DFT results

Crystal	Space group	Functional	Volume [Å³/atom]
monoclinic Y$_{2}$AuSi	P2$_{1}$/m	DFT-r2SCAN	23.4